Computed values

Q: What does a photovoltaic cell's simulation (drift-diffusion, with HSE06's gap and AMSET on r²SCAN's bands) give for MgZnTe2 (I-42d) (light: 450, lifetime: 1, gap: HSE06, bands: semilocal)?
A: The cell efficiency under the laser at 450 nm is 61.8 %, the open-circuit voltage under the laser at 450 nm is 2.01 V, the short-circuit current per watt under the laser at 450 nm is 359 mA/W and the fill factor under the laser at 450 nm is 86 %.

Task: estimate the a photovoltaic cell's simulation (drift-diffusion, with HSE06's gap and AMSET on r²SCAN's bands) result for Ca2AsI (#166) (light: 450, lifetime: 1, gap: HSE06, bands: semilocal).
Answer: cell efficiency under the laser at 450 nm 49.6 %, open-circuit voltage under the laser at 450 nm 1.70 V, short-circuit current per watt under the laser at 450 nm 356 mA/W and fill factor under the laser at 450 nm 82 %

Task: estimate the a photovoltaic cell's simulation (drift-diffusion, with G0W0's gap and AMSET on r²SCAN's bands) result for Li2InAlTe4 (#82) (light: 450, lifetime: 1, gap: G0W0, bands: semilocal).
Answer: cell efficiency under the laser at 450 nm 0.00 %

Q: What does a photovoltaic cell's simulation (drift-diffusion, with HSE06's gap and AMSET on r²SCAN's bands) give for Pb5SnO8 (#18)?
A: The cell efficiency under the laser at 450 nm is 51.7 %, the fill factor under the laser at 450 nm is 83 %, the short-circuit current per watt under the laser at 450 nm is 332 mA/W and the open-circuit voltage under the laser at 450 nm is 1.88 V.

Task: estimate the a photovoltaic cell's simulation (drift-diffusion, with HSE06's gap and AMSET on r²SCAN's bands) result for MgGeP2 (magnesium germanium phosphide) (#33) (light: 450, lifetime: 1, gap: HSE06, bands: semilocal).
Answer: cell efficiency under the laser at 450 nm 46.8 %, open-circuit voltage under the laser at 450 nm 1.55 V, short-circuit current per watt under the laser at 450 nm 356 mA/W and fill factor under the laser at 450 nm 85 %

Q: What does a photovoltaic cell's simulation (drift-diffusion, with HSE06's gap and AMSET on r²SCAN's bands) give for Ca4Mg3CdAs4I4 (P-3m1) (light: 450, lifetime: 1, gap: HSE06, bands: semilocal)?
A: The cell efficiency under the laser at 450 nm is 29.2 %, the open-circuit voltage under the laser at 450 nm is 1.55 V, the short-circuit current per watt under the laser at 450 nm is 298 mA/W and the fill factor under the laser at 450 nm is 63 %.

Q: What does a photovoltaic cell's simulation (drift-diffusion, with HSE06's gap and AMSET on r²SCAN's bands) give for MgZn2BeTe4 (#82) (light: 450, lifetime: 1, gap: HSE06, bands: semilocal)?
A: The cell efficiency under the laser at 450 nm is 62.8 %, the open-circuit voltage under the laser at 450 nm is 2.05 V, the short-circuit current per watt under the laser at 450 nm is 354 mA/W and the fill factor under the laser at 450 nm is 87 %.

Q: What does a photovoltaic cell's simulation (drift-diffusion, with HSE06's gap and AMSET on r²SCAN's bands) give for Mg2SnGeP4 (#82) (light: 450, lifetime: 1, gap: HSE06, bands: semilocal)?
A: The cell efficiency under the laser at 450 nm is 55.3 %, the open-circuit voltage under the laser at 450 nm is 1.76 V, the short-circuit current per watt under the laser at 450 nm is 355 mA/W and the fill factor under the laser at 450 nm is 88 %.

Task: estimate the a photovoltaic cell's simulation (drift-diffusion, with G0W0's gap and AMSET on r²SCAN's bands) result for Ca2MgZnAs2Cl2 (#156) (light: 450, lifetime: 1, gap: G0W0, bands: semilocal).
Answer: cell efficiency under the laser at 450 nm 65.6 %, open-circuit voltage under the laser at 450 nm 2.14 V, short-circuit current per watt under the laser at 450 nm 346 mA/W and fill factor under the laser at 450 nm 89 %

Task: estimate the a photovoltaic cell's simulation (drift-diffusion, with HSE06's gap and AMSET on r²SCAN's bands) result for chalcopyrite lithium indium selenide (#122) (light: 450, lifetime: 1, gap: HSE06, bands: semilocal).
Answer: cell efficiency under the laser at 450 nm 62.8 %, open-circuit voltage under the laser at 450 nm 2.06 V, short-circuit current per watt under the laser at 450 nm 348 mA/W and fill factor under the laser at 450 nm 87 %

Q: What does a photovoltaic cell's simulation (drift-diffusion, with HSE06's gap and AMSET on r²SCAN's bands) give for MgCdSe2 (Pna21) (light: 450, lifetime: 1, gap: HSE06, bands: semilocal)?
A: The cell efficiency under the laser at 450 nm is 61.8 %, the open-circuit voltage under the laser at 450 nm is 2.07 V, the short-circuit current per watt under the laser at 450 nm is 345 mA/W and the fill factor under the laser at 450 nm is 86 %.